Computed values

tetragonal germanium ditelluride (GeTe2) (space group P4_12_12, No. 92); DFT-HSE06; a: 6.669 Å; calculated density: 5.159 g/cm³; mean NN distance: 2.579 Å; average distance between Ge and its 4 nearest neighbours: 2.602 Å
In3SnBi (space group C2/m); DFT-PBEsol; a: 11.67 Å; cell parameter along the b axis: 4.322 Å; unit-cell parameter c: 10.75 Å; calculated density: 8.236 g/cm³; mean NN distance: 3.205 Å; angle between the a and c axes of the conventional cell: 91.47 degrees
trigonal Sr2LaFe3O9 (space group P-3m1, No. 164), Mn_Fe defect (site 1 of 2), 1 in 9; DFT-r2SCAN; a: 5.445 Å; unit-cell parameter c: 6.662 Å; average of the 6 shortest interatomic distances from the doping site: 1.907 Å; ΔV_atom/V_atom: 0.043 %
monoclinic ordered CuIn0.5Al0.5O2 (space group P2/m, No. 10); DFT-r2SCAN; a: 5.405 Å; cell parameter along the b axis: 3.059 Å; unit-cell parameter c: 5.989 Å